Calculated properties

Within r2SCAN+rVV10, Ga3Si2HSe3 (P-3m1) is found to have a net spin moment of 0.00 μ_B/atom. Within r2SCAN+rVV10, BaSnB2O6 (Pa-3) is found to have a K0 of 124 GPa. GaLiSiTe4 (I-4) was studied in HSE06, where its computed bandgap energy equals 2.30 eV. half-Heusler RhTiSb (F-43m) was studied in r2SCAN, of the electrons alone, at long wavelengths, where its birefringence magnitude equals 0.000 and its index of refraction (n) equals 4.148. Cs2AgInP2 (Ibam) was studied in r2SCAN+rVV10, where its net spin moment equals 0.00 μ_B/atom. ScLaGeH (I4/mmm) was studied in PBEsol, where its atomic volume equals 19.1 Å³ per atom. Within r2SCAN, PbCdAu (F-43m) is found to have an atomic volume of 25.2 Å³ per atom. Within r2SCAN+rVV10, TaTlSe2 (P-6m2) is found to have an atomic volume of 24.5 Å³ per atom. Within r2SCAN, Mg3Rh5B2 (P4/mbm) is found to have an atomic volume of 13.0 Å³ per atom. YbAuSi (Imm2) was studied in r2SCAN, where its Drude plasma frequency calculated with r2SCAN equals 3.18 eV, its ρ(300 K) for 8 nm × 8 nm wire from r2SCAN equals 36.1 micro-ohm cm, its Ziman resistivity ρe-ph at T = 77 K equals 3.65 micro-ohm cm, its r2SCAN phonon-limited TCR at 300 K equals 0.365 % per K, its τ_Drude (300 K, r2SCAN) equals 21.8 fs and its r2SCAN electrical resistivity anisotropy ratio (max/min) equals 1.38. Within r2SCAN+rVV10, RbI3Cl2 (P21/m) is found to have a heat of formation of -0.86 eV per atom. InTl2Li2 (I4/mmm) was studied in r2SCAN, where its hyperbolic bandwidth equals 0.00 eV, its CIELAB chroma C*ab equals 3, its color coordinate L* equals 91, its redness (a*) equals -2, its b* value equals -2 and its minimum principal-axis plasma energy ħω_p,min equals 6.35 eV. Within r2SCAN+rVV10, TaOI3 (C2/m) (remark: without LO-TO splitting) is found to have a highest Γ-point phonon frequency of 402 cm^-1. hexagonal La2O2S was studied in r2SCAN (remark: without LO-TO splitting), where its highest Γ-point phonon frequency equals 408 cm^-1. AlVO4 (C2/m) was studied in r2SCAN+rVV10, where its frequency of the lowest-lying optic mode at the zone centre equals 137 cm^-1, its highest zone-centre phonon wavenumber with the longitudinal-optical (LO) correction equals 1082 cm^-1 and its mean polar phonon frequency equals 272 cm^-1. Within r2SCAN, W3Nb5Li5O24 (R3) is found to have a heat of formation of -2.63 eV per atom. Zr2Hf2B2Cl3 (P-3m1) was studied in r2SCAN+rVV10, where its heat of formation equals -1.39 eV per atom. AlLiAs2O7 (C2) was studied in r2SCAN, where its CBM effective mass equals 0.48 m_e. Within r2SCAN, for the best-conducting or the mean polarisation, 4Hc-TaSe2 (P63mc) is found to have a lowest plasmon excitation energy (polarization-averaged or polarized along the best-conducting direction) of 1.04 eV. PtPd3Sc4 (Im-3m) was studied in PBEsol, where its mass density equals 8.29 g/cm^3 and its DOS(EF) equals 0.66 per eV per atom. CdHg2 (I4/mmm) (wavelength: 413, thickness: 10) was studied in r2SCAN, for the best-conducting or the mean polarisation, where its lowest plasmon excitation energy (polarization-averaged or polarized along the best-conducting direction) equals 6.73 eV. Ga4BeAs4Te (R3m) was studied in r2SCAN, where its atomic volume equals 22.7 Å³ per atom. Within rev-vdW-DF2, GaTeCl (Pnnm) is found to have a heat of formation of -0.76 eV per atom. Nb2PbO6 (P-3) was studied in G0W0 with spin-orbit coupling, where its computed bandgap energy equals 3.96 eV.